When the (30-1) surface of HfZr2O in C2/c is calculated with DFT (r2SCAN), the WF is 3.15 eV. We ran the Bethe-Salpeter equation (on r²SCAN's bands) on InBa2O3I in P4/nmm, #129 (gap: HSE06) and found that its lowest singlet exciton binding energy from the Bethe–Salpeter equation is 0.259 eV, its energy difference ΔE between the first non-dark singlet state and the lowest singlet state is 0.000 meV and its singlet–triplet energy gap ΔE_ST is 13.5 meV.